Simulation summary

crystal, symmetry, case, method, result
Zn6S5Te, C2, "(100) surface plane, t_film = 11.6 Å", HSE, calculated lowest direct bandgap 2.918 eV
NiLa5Te2, Pbam, -, OFR2, average DOS within approximately ±0.4 eV of the Fermi level 1.187 states/eV per atom